First-principles data

We ran DFT-r2SCAN on As replacing Te (As_Te) in K₂RbTeH in P4/mmm (1 in 8) and found that its net spin magnetic moment per cell is 1 Bohr magnetons and its maximum atom-resolved spin moment is 0.735 Bohr magnetons. When a sheet of MgB2F8 in C2/m (2 layers) is calculated with rVV10, the ionisation energy is 10.49 eV. We ran DFT-PBEsol on Si replacing Al (Si_Al) (13-fold site) in Al₈CuRh₂ in C2/m (1 in 24) and found that its density of states N(E) averaged over approximately E_F ± 0.4 eV is 0.274 states/eV per atom. We ran DFT-r2SCAN on Cu₃Pt in R3̄m and found that its density of states N(E) averaged over approximately E_F ± 0.2 eV is 0.339 states/eV per atom. We ran SCAN+rVV10 on the (112̄0) surface plane of Al₂In₃N₄As in R3m (5.3 Å film) and found that its electron affinity is 4.63 eV. When the (11-20) surface of RbCrVCl6 in P312 (6.2 Å film) is calculated with DFT-PBEsol, the maximum atom-resolved spin moment is 3.249 Bohr magnetons. When the (100) surface plane of ZnHg₃CdTe₅ in Imm2 (4.5 Å film) is calculated with HLE16, the electron affinity is 4.58 eV. When TbSeO₃Cl in Pnma is calculated with DFT-HSE06, the calculated E_gap is 5.45 eV.